Calculated properties

Sn substituting for Al in SrAlNbO5 (C2/c) (1 in 4) was studied in r²SCAN, where its total spin magnetic moment of the cell equals 1 μ_B and its maximum site-projected spin moment equals 0.110 μ_B. A Se-on-S substitution in a sheet of ZrS2 (2.08% Se-doped) was studied in HSE, where its thickness excluding van der Waals radii equals 3.090 angstrom, its average distance from the dopant site to its 3 nearest neighbors equals 2.696 angstrom and its change in the in-plane area per atom equals 0.096 %. tetragonal Ho2PdZn (P4/mmm, No. 123) was studied in SevenNet-l3i5 (machine-learned potential) (remark: without LO-TO splitting), where its maximum zone-center phonon frequency (no LO-TO splitting) equals 124 cm-1. orthorhombic Fe3PtNi2 (Pmma, No. 51) was studied in GGA-PBEsol, where its magnetic moment equals 1.60 μB/atom. Within r²SCAN, hexagonal GaAl2As3 (P6_3mc, No. 186) is found to have a unit-cell parameter a of 4.003 angstrom and a unit cell dimension c of 19.77 angstrom. A neutral S vacancy (site 3 of 7) in trigonal NbW3S7Se (P3m1, No. 156) (cell size N_atoms = 36) was studied in r2SCAN+D3(BJ), where its electronic DOS in a window of about ±0.4 eV centered on the Fermi energy equals 0.210 states/eV per atom. Within TM, NiTeO4 (P21/c) is found to have a calculated maximum gap around the Fermi energy of 0.609 eV and a calculated E_LUMO − E_HOMO of 0.609 eV. Within DD-r2SCANH, AgAlSnSe4 (I-4) is found to have a calculated maximum gap around the Fermi energy of 2.470 eV and a calculated E_LUMO − E_HOMO of 2.470 eV. Experimentally, AgAlSnSe4 (tetragonal) has a band gap of 1.85 eV.